With r²SCAN, we obtain for an N dangling bond (backed by three Ga) with added F near the interface of Al2O3 on GaN(0001) (1.3 Å into the GaN from interface 2, the N face, (000-1), of GaN against Al2O3) (remark: one site in one model; the site was built around H, so may be tight; a lower structure may be missing; not checked against measurements) an E$_{b}$,F (positive if bound) w.r.t. interstitial F 5.1 Å into GaN at E$_{F}$ = E$_{V}$(GaN) of 2.48 eV.